First-principles data

Compound & Case & Functional & Remark & Result \\
\hline
fluorine outdiffusion at the ruthenium (10-10) surface & 1.4 F atoms/nm², from the lowest-energy site at a depth of 2.15–4.3 Å to the lowest-energy site within 2.15 Å below the surface & r2SCAN+rVV10 + harmonic transition-state theory on rescaled rev-vdW-DF2 geometries and vibrations & not checked against measurements & decadic logarithm of the 200 °C rate coefficient in s⁻¹ 2.9; decadic logarithm of the 300 °C rate coefficient in s⁻¹ 4.6; decadic logarithm of the 400 °C rate coefficient in s⁻¹ 5.8 \\
fluorosilicate glass (SiOF) with 7% F (modelled as Si36F8O68) & reaction Si-O + HBr → Si-Br + H-O of one molecule with one Si-O bond, at one 1.62 Å bond picked for a low transition state, with the attacked Si bonded to 1 F and 3 O, and the leaving O to 2 Si at an angle of 133° to the bond & transition-state theory on r2SCAN+rVV10 & not checked against measurements; the glass is a bond-switching model; may be several orders of magnitude too high; rough, as the saddle's unstable mode wasn't resolved; no tunnelling or back reaction & log₁₀ of the elementary-step rate constant in s⁻¹ once the molecule has reached the bond, at 25 °C -12.5; common logarithm of the rate per bond in s⁻¹ at sorption equilibrium with 1 bar of gas at 25 °C -13.0 \\
outward diffusion of B at the Ni-terminated δ-Ni2Si(100) surface & b < a < c, B coverage 1.9 nm⁻², from the lowest-energy site at 2.15–4.3 Å depth to that at ≤ 2.15 Å & RPBE + harmonic transition-state theory on rescaled rev-vdW-DF2 geometries and vibrations & not checked against measurements; a host atom moved far off its site; metastable, as a structure with a displaced host atom lies lower; a whole plane shifted sideways, so it may depend on the slab's size & decadic logarithm of the 200 °C rate coefficient in s⁻¹ 8.7; decadic logarithm of the 300 °C rate coefficient in s⁻¹ 9.5; decadic logarithm of the 400 °C rate coefficient in s⁻¹ 10.0 \\
sulfur ingress at the Al/Co-terminated (110) face of CoAl & S coverage 1.5 nm⁻², inward, lowest-energy surface site → lowest-energy site at 2.15–4.3 Å depth & r2SCAN+rVV10 + harmonic transition-state theory on rescaled rev-vdW-DF2 geometries and vibrations & not checked against measurements; the slab may have a lower magnetic state; the saddle leads to a state with a displaced host atom & decadic logarithm of the 200 °C rate coefficient in s⁻¹ -81.2; decadic logarithm of the 300 °C rate coefficient in s⁻¹ -64.9; decadic logarithm of the 400 °C rate coefficient in s⁻¹ -53.5 \\